Calculated properties

Task: estimate the r2SCAN shifted to the HSE06 gap result for Ba₃Hf₂ZrO₉ in P-3m1, no. 164.
Answer: photon energy hν at the 1 per micron onset of direct absorption 5.23 eV, theoretical offset of the absorption onset above the band gap 0.24 eV, photon energy hν at the 10 per micron onset of direct absorption 5.85 eV, coefficient of direct absorption for 589 nm light 0.00 per μm and limiting efficiency of a 0.5-micrometre-thick solar cell based on the direct absorption spectrum 0.0 %

Q: What does DFT (r2SCAN) give for ZrMo₂Fe₉ in R-3m, no. 166?
A: The avg. Bader vol. (Zr) is 13.9 Å^3, the avg. Bader vol. (Mo) is 16.3 Å^3 and the avg. Bader vol. (Fe) is 12.6 Å^3.

Q: What does DFT (r2SCAN) give for ordered W₀.₇₅Mo₀.₂₅ in Cmcm, no. 63?
A: The theoretical fundamental gap including spin–orbit effects is 0.00 eV.

Task: estimate the DFT (r2SCAN) result for MgCu₂In₂ in Pmmn, no. 59.
Answer: avg. Bader vol. (Mg) 6.4 Å^3, avg. Bader vol. (Cu) 19.0 Å^3 and avg. Bader vol. (In) 23.8 Å^3